Calculated properties

With r2SCAN, we obtain for an O atom (bonded to 1 In and 2 Ga; 2.66 Å from the defect) at interstitial H (charge -1; as H on metal; nearest metals Zn at 1.6 Å, Zn at 2.0 Å, In at 2.7 Å, Ga at 2.8 Å and Zn at 3.1 Å) in amorphous InGaZnO4 (cooled at 270 K/ps) (remark: not checked against measurements; a learned potential made the glass; usually not the lowest form at this charge; includes a lasting rearrangement of the glass; without the cell's charged background, about 0.2 eV higher per unit of positive charge; with the core hole its sign may differ) a ΔE$_B$(O 1s, initial state) with respect to the pristine-film O average of -0.15 eV and an initial-state O 1s core-level binding energy shift relative to the same atom in the defect-free structure of -0.08 eV.